Computed values

r²SCAN gives MnB (manganese monoboride) (space group I41/amd) a shear sound speed (polycrystalline) of 5.537 km/s and a Debye temperature from elastic constants of 894.0 K. Experiment gives MnB (Pnma) a Debye temperature of 356 K (calorimetric, low-temperature specific heat).

EAM (force field) predicts that MgFePd6 (space group Cmcm) has a shear sound speed (polycrystalline) of 2.031 km/s and a Debye temperature from elastic constants of 277.2 K.

GGA-PBEsol gives TiNiCu2 (space group P21/m) a shear sound speed (polycrystalline) of 2.501 km/s and a Debye temperature from elastic constants of 364.4 K.

HSEsol gives BaCo3Cu2 (space group P6/mmm) a shear sound speed (polycrystalline) of 2.131 km/s and a Debye temperature from elastic constants of 280.0 K.

PET-OMAD-S+D3(BJ) (machine-learned potential) predicts that MgBeSnPbP4 (space group Ama2) has a shear sound speed (polycrystalline) of 2.419 km/s and a Debye temperature from elastic constants of 288.6 K.

SevenNet-0 (machine-learned potential) gives AgZn2GaO4 (space group Aem2) a shear sound speed (polycrystalline) of 2.230 km/s and a Debye temperature from elastic constants of 316.7 K.

r²SCAN predicts that YFe2NiGa4 (space group R-3m) has a shear sound speed (polycrystalline) of 2.416 km/s and a Debye temperature from elastic constants of 321.4 K.

GGA-PBEsol predicts that Hf2ReMn3 (space group R-3m) has a shear sound speed (polycrystalline) of 2.496 km/s and a Debye temperature from elastic constants of 341.3 K.